DFT results

formula; space group; system; expt.; method; result
ordered In₀.₅Al₀.₅N; #156; substitutional Sn on the Al site (SnAl), 1 in every 9, with +1.6% equibiaxial strain parallel to (0001) in the ordered crystal's frame; In0.5Al0.5N (alloy, wurtzite, P63mc): optical gap = 2.56 eV (film, sputtered on sapphire, degenerate n-type 10^20-10^21 cm-3, Burstein-Moss shifted); PW91; "calculated largest Eg near the Fermi energy 0.848 eV; calculated HOMO-LUMO energy gap ΔEHL 0.000 eV"
Ba₂F₂BrCl; #99; substitutional O on the Cl site (OCl), 1-in-4 replacement; -; PBEsol; "lattice constant a 4.330 Å; lattice constant c 7.499 Å; mean dopant–neighbour distance over the 9 closest atoms 3.072 Å; relative change in volume per atom -0.767 %"
ScGaO3; R3c; -; -; PBEsol; "crystallographic density Dx 5.088 g cm⁻³; average nearest-neighbor distance 1.960 Å; lattice constant a 5.173 Å; lattice constant c 13.75 Å; mean separation ⟨d⟩ between scandium and its 6 closest neighbors 2.114 Å; mean separation ⟨d⟩ between gallium and its 6 closest neighbors 2.022 Å"
ZnHgMgTe₃; #156; (112̄0) face, 9.0 Å thick film; -; r2SCAN; EA 3.8 eV